LDA run on KIO3 (space group R3c, no. 161), substitutional Cd impurity at the K site (Cd_K), 1-in-6 replacement (remark: doubtful: it includes the strain energy of another functional's geometry) finished: energy of substitution = 2.79 eV
r2SCAN run on Cr3C2 (space group Cmcm, no. 63), substitutional Sn impurity at the Cr site (Sn_Cr) (site 1 of 2), 1-in-18 replacement finished: lattice parameter a = 2.796 angstrom, unit-cell edge length b = 9.212 angstrom, c-axis lattice parameter = 7.088 angstrom, ⟨d_NN⟩ (dopant site, 4-fold coordination) = 2.229 angstrom, ΔV/V (per-atom volumes) = 3.535 %
r2SCAN run on ordered Cs0.5Rb0.5C (space group Pnma, no. 62), neutral Cs-site vacancy (V_Cs), 32-atom simulation cell finished: average nearest-neighbor outward relaxation at the defect site = 0.294 angstrom, largest atomic shift in the host crystal = 0.417 angstrom
HISS run on Cd2Hg2SSe3 (11-20) (space group P3m1, no. 156), 6.4-Å-thick slab finished: calculated E_gap = 2.61 eV
HSE06 run on LaHf2Ir2 (space group I4/mmm, no. 139), neutral Ir-site vacancy (V_Ir), 25-atom simulation cell finished: D(E) averaged from about 0.4 eV below to about 0.4 eV above E_F = 0.732 states/eV per atom
r2SCAN run on NbN (1 1 0) (space group I4_1md, no. 109), 7.1-Å-thick slab finished: ⟨d_NN⟩ = 2.135 angstrom, extent of the slab's atomic coordinates along the surface normal = 6.045 angstrom, shortest interatomic distance = 2.100 angstrom
HSE12s run on ZrCoC (10-10) (space group P-62m, no. 189), 10.3-Å-thick slab (remark: doubtful: it includes the strain energy of another functional's geometry) finished: surface energy γ = 2.26 J m-2
r2SCAN run on scheelite-type CaMoO4 (1 0 1) (space group I4_1/a, no. 88), 4.7-Å-thick slab finished: E_vac − E_CBM = 2.70 eV